crystal, symmetry, system, theory, remark, result
diffusion of the interstitial O along the coincidence interface of Si-terminated NiSi2(111) with N-terminated TiN(111), -, "domain-matched at 7:12 surface unit cells, 10.9° twist, TiN carrying strains of -2.8% and -2.8%", PBEsol, the same calculation in r2SCAN missed its lab check; an idealized interface; some host atoms leave their sites in the lowest form, "migration barrier (along [-101]) 1.68 eV; migration barrier (along [1-21]) 1.68 eV; migration barrier in the easiest direction minus the bulk's 0.94 eV; migration barrier in the easiest direction minus the bulk's, plus the segregation energy -0.90 eV"
Ru(CO) adsorbed on Ru/Si-terminated CsCl-type RuSi(110) precovered with 8.2 SiCl per nm², -, lateral cell area: 0.97 nm², r2SCAN+rVV10//rev-vdW-DF2, "the same calculation in rev-vdW-DF2 missed its lab check on clean surfaces; the layer rearranges into a higher form than its reference, and a lower one may exist; the layer has a lower arrangement that the search missed; the search may have missed a lower arrangement of the layer; the layer is metastable", "formation energy (against Ru(s), CH4(g), H2O(g) and H2(g)) -0.77 eV; change in adsorption energy from the clean surface (positive if weaker) -3.49 eV"
amorphous GaZnO_x (Ga/Zn = 1/5), -, "O atom (bonded to 1 Ga and 3 Zn; 2.95 Å from the defect) at an O vacancy (charge 0; the missing O was bonded to 4 Zn; nearest metals Zn at 1.5 Å, Zn at 1.8 Å, Zn at 1.9 Å, Zn at 2.5 Å and Zn at 3.3 Å)", HSE06 on r2SCAN geometries, such values missed their lab check; a learned potential made the glass, quadrupole coupling C_Q of ¹⁷O -2.98 MHz
periclase (magnesia), -, "Ti_Mg defect, total spin moment of 1 μB in the +1 charge state and 2 μB in the 0 charge state", DD-r2SCAN, "the carrier changes its orbital on the way; from an extrapolated curve; such barriers missed their lab check, and real ones can be far lower", classical capture barrier from the configuration-coordinate curves (electron capture at charge +1) 0.31 eV
bare m-ZrO₂(-111) surface, -, "Cl atom (bonded to B) of intact adsorbed BCl3, coverage = 0.75/nm2", r2SCAN+rVV10, -, bond length Cl-B 1.80 Å; height above the adsorbate-free surface's top heavy atom 2.6 Å
HfO₂/SiO₂ dielectric stack on the (001) surface of Si₀.₇₅Ge₀.₂₅ constrained in plane to the Si lattice constant, -, "Si atom (bonded to 1 H at 1.48 Å, 2 Si at 2.34 to 2.36 Å and 1 Ge at 2.39 Å; bonded to the added H; 1.5 Å into the Si0.75Ge0.25 from the Si0.75Ge0.25/SiO2 interface at the channel's upper face) at a Si vacancy with added 3 H (charge +1; 2.9 Å into the Si0.75Ge0.25 from the Si0.75Ge0.25/SiO2 interface at the channel's upper face) in a stack", PBEsol ΔSCF on HSE06 geometries, atoms' shifts narrowly missed their lab check; one small model of the interface; the alloy is an ordered stand-in; the frozen core made Si's shifts 12% too large in test molecules, core-level Si 2p binding-energy shift (relative to the mean line inside the Si0.75Ge0.25 without the defect) -0.14 eV; initial-state part of the Si 2p shift (relative to the mean line inside the Si0.75Ge0.25 without the defect) -0.34 eV; final-state (screening) part of the Si 2p shift (relative to the mean line inside the Si0.75Ge0.25 without the defect) 0.20 eV
post-reaction complex for the gas-phase ligand metathesis SiH₃N(CH₃)₂ + BBr₃ → SiH₂BrN(CH₃)₂ + BHBr₂, -, total electron spin 0, PW6B95-D3(BJ)//ωB97X-D3(BJ), not checked against measurements, enthalpy at 298 K relative to the separated reactants -147.8 kJ/mol
Ge(100)-(2×1)-H with singly H-terminated dimer atoms, -, "reaction Ge-H* + BCl3 → Ge-Cl* + BHCl2 (ligand's swap with surface hydrogen), lateral cell area of 1.28 nm²", rev-vdW-DF2//r2SCAN+rVV10, not checked against measurements, "activation barrier (from the adsorbed state) 0.38 eV; transition-state energy (relative to the separated reactants) 0.09 eV; reverse barrier (from the adsorbed products) 0.44 eV; overall barrier (largest rise from any state to a later one, desorption included) 0.38 eV"
monoclinic HfO2, P21/c, "Br on O's site, charge +2, spin 1/2, on the O site with 3 Hf at a mean 2.08 Å, about C1 symmetry, nucleus: O with 3 Hf at 2.09 to 2.16 Å, 4.42 Å from the atom with the most spin", r2SCAN on HSE06 geometries, this charge is never the stable one, quadrupole coupling eQVzz/h of ¹⁷O -1.33 MHz; net spin on the atom (in its Voronoi cell) 0.037 electrons
near-surface diffusion of O deeper into Al/Co-terminated CoAl(110), -, "most weakly bound O adatom at a coverage of 4.4 atoms/nm² (3 per cell), the rest remaining adsorbed, from its most stable surface site to its most stable subsurface site within 2.15 Å of the surface", rev-vdW-DF2 + harmonic transition-state theory, not checked against measurements; a lower route may have been missed; the saddle leads to a state with another adatom moved, log10 of the rate constant in s⁻¹ (200 °C) -10.2; log10 of the rate constant in s⁻¹ (300 °C) -6.2; log10 of the rate constant in s⁻¹ (400 °C) -3.3
W on Ga's site near the interface of amorphous Al2O3 on β-Ga2O3(-201), -, "β-Ga₂O₃, d = 7.0 Å from interface 1", HSE06, one site in one model, transition level above valence band of β-Ga2O3 (+3/+2) 1.89 eV; transition level above valence band of β-Ga2O3 (+2/+1) 2.98 eV; transition level above valence band of β-Ga2O3 (+1/0) 4.04 eV
Zn–Se bond cleavage in Zn(OH)(H₂O)₂-SeH (a cluster model of ZnSe) by H₃PO₄ in aqueous solution, -, "3 extra explicit H2O, [etchant] = 1 M, incoming ligand coordinates to the metal first", r2SCAN-D4/SMD//B3LYP-D4, "this method missed its lab check; the change with temperature is unreliable; the metal has fewer neighbors than in many solids, so may react far more easily than its film; the metal may hold too few waters; ωB97M-V's barriers on metals are below measured ones", "log10 of the Eyring rate per bond in s⁻¹ (80 °C, 1 mol/L of etchant) 5.7; log10 of the Eyring rate per bond in s⁻¹ (160 °C, 1 mol/L of etchant) 7.2"